Calculated properties

[PBEsol] AsCaO6V [P312]: hole effective mass mh* harmonically averaged over directions = 3.061 m₀
[HSE06] HKP [P1], uniaxial strain ε = -1.5% along [100]: average electron effective mass = 0.49 m₀
[PBEsol] CsCrTe2 [R3m], -0.5% biaxial strain in the (0001) plane: average electron effective mass = 0.33 m₀
[r2SCAN] CCr2PtW [P4/mmm], +0.5% (001) biaxial strain: cell volume per atom = 12.8 Å³ per atom
[PBEsol] AgEuFS [P4/nmm]: cell volume per atom = 17.4 Å³ per atom
[PBEsol] Ni2RuSc4Zn [R-3m]: cell volume per atom = 16.1 Å³ per atom
[SCAN] CaGeO8Se2 [R-3m]: average electron effective mass = 0.47 m₀
[TM] CuIr4Ni [P3m1] (remark: doubtful: the cell isn't fully relaxed): E_form = 0.11 eV per atom
[PBEsol] Co4MgS8Zn [F-43m], -3% biaxial strain in (111), no Poisson relaxation: E_strained − E_unstrained = 26.60 meV per atom, average in-plane normal stress (+ tensile, − compressive) = -9.337 GPa
[HSE06] Al3CoNb2 [R-3m]: density of electronic states g(E) within roughly 0.2 eV on either side of the Fermi level = 0.541 states/eV per atom, isotropic shear modulus μ (Hill approximation) = 108.5 GPa, Young's modulus E in the Hill approximation = 270.0 GPa, elastic stiffness c11 = 313.1 GPa, elastic stiffness c12 = 90.58 GPa, elastic stiffness c13 = 115.0 GPa
[AK13] CuGe2O5 [P-1], at the lattice parameters of CdGe2O5: average electron effective mass = 1.60 m₀
[SevenNet-l3i5 (machine-learned potential)] Ag4MgSn2Sr [R-3m]: wavenumber of the lowest-lying optical phonon at the Brillouin zone centre (negative if imaginary) = 17.57 1/cm